Calculations on ThIrSi3 in No. 107 (element: Ir) with PBEsol, harmonic yield a one-dimensional root mean square displacement of iridium atoms at 298 K (PBEsol) of 0.064 angstrom.